## gaseous AlMe3(NH3)⁺, doublet, cation of: amminetrimethylaluminium
ωB97X-D3(BJ) results
Hirshfeld partial charge on aluminum: 0.57 e
least positive Hirshfeld (stockholder) charge on one coordinated methyl group: -0.11 e
maximum Hirshfeld charge on a single methyl ligand: 0.25 e
Hirshfeld charge of the ammine ligand: 0.40 e
unpaired spin population on aluminum from Hirshfeld analysis: 0.12
lowest spin population on any one methyl ligand from Hirshfeld analysis: 0.05

## gaseous AlCl(OMe)⁺, singlet, cation of: chloro(methoxo)aluminium
ωB97X-D3(BJ) results
Hirshfeld partial charge on aluminum: 1.05 e
Hirshfeld partial charge on chlorine: 0.00 e
sum of Hirshfeld atomic charges over the OCH3 ligand: -0.05 e

## gaseous AlMe2(NH2), name: amidodimethylaluminium
ωB97X-D3(BJ) results
Hirshfeld partial charge on aluminum: 0.58 e
Hirshfeld charge per methyl ligand: -0.20 e
net charge on the amido ligand from Hirshfeld population analysis: -0.19 e

## gaseous AlMe2(nBu), name: butyldimethylaluminium
ωB97X-D3(BJ) results
Hirshfeld partial charge on aluminum: 0.52 e
Hirshfeld charge per methyl ligand: -0.21 e
Hirshfeld charge on the butyl ligand: -0.10 e

## gaseous AlMe2(CH2Ph)⁺, doublet, cation of: (benzyl)dimethylaluminium
ωB97X-D3(BJ) results
Hirshfeld partial charge on aluminum: 0.65 e
Hirshfeld charge per methyl ligand: -0.10 e
Hirshfeld charge on the benzyl ligand: 0.55 e
unpaired spin population on aluminum from Hirshfeld analysis: 0.09
Hirshfeld spin population per CH3 ligand: 0.02
Hirshfeld spin population on the benzyl ligand: 0.87

## gaseous Al(acac)⁺, doublet, cation of: (acetylacetonato)aluminium
ωB97X-D3(BJ) results
Hirshfeld partial charge on aluminum: 0.77 e
acac ligand charge (Hirshfeld): 0.23 e
unpaired spin population on aluminum from Hirshfeld analysis: 0.90
Hirshfeld spin population on the acetylacetonato ligand: 0.10

## gaseous Al(O)Me⁺, doublet, cation of: methyloxoaluminium
ωB97X-D3(BJ) results
Hirshfeld partial charge on aluminum: 1.08 e
Hirshfeld partial charge on oxygen: -0.16 e
net Hirshfeld charge on the Me ligand: 0.09 e
unpaired spin population on aluminum from Hirshfeld analysis: 0.08
unpaired spin population on oxygen from Hirshfeld analysis: 0.93
Hirshfeld spin population on the methyl ligand: -0.01

## gaseous Al(O)H⁺, doublet, cation of: hydridooxoaluminium
ωB97X-D3(BJ) results
Hirshfeld partial charge on aluminum: 1.16 e
Hirshfeld partial charge on oxygen: -0.15 e
Hirshfeld partial charge on hydrogen: -0.01 e
unpaired spin population on aluminum from Hirshfeld analysis: 0.08
unpaired spin population on oxygen from Hirshfeld analysis: 0.93
unpaired spin population on hydrogen from Hirshfeld analysis: -0.01

## gaseous AlMe2(SH)⁻, doublet, anion of: dimethyl(sulfanyl)aluminium
ωB97X-D3(BJ) results
Hirshfeld partial charge on aluminum: 0.06 e
Hirshfeld charge per methyl ligand: -0.35 e
sum of Hirshfeld atomic charges over the SH fragment: -0.37 e
unpaired spin population on aluminum from Hirshfeld analysis: 0.74
Hirshfeld spin population per CH3 ligand: 0.1
Hirshfeld spin population on the sulfanyl ligand: 0.08

## gaseous AlMe(OMe)2, name: dimethoxo(methyl)aluminium
ωB97X-D3(BJ) results
Hirshfeld partial charge on aluminum: 0.66 e
net Hirshfeld charge on the Me ligand: -0.16 e
Hirshfeld fragment charge of each methoxido ligand: -0.25 e

## gaseous AlMeCl2, name: dichloro(methyl)aluminium
ωB97X-D3(BJ) results
Hirshfeld partial charge on aluminum: 0.56 e
net Hirshfeld charge on the Me ligand: -0.14 e
Hirshfeld atomic charge of each Cl: -0.21 e

## gaseous Al(CH2SiMe3)Cl2⁻, doublet, anion of: dichloro(trimethylsilylmethyl)aluminium
ωB97X-D3(BJ) results
Hirshfeld partial charge on aluminum: 0.12 e
Hirshfeld charge on the trimethylsilylmethyl ligand: -0.43 e
Hirshfeld atomic charge of each Cl: -0.35 e
unpaired spin population on aluminum from Hirshfeld analysis: 0.75
Hirshfeld spin population on the trimethylsilylmethyl ligand: 0.11
Hirshfeld spin population per Cl atom: 0.07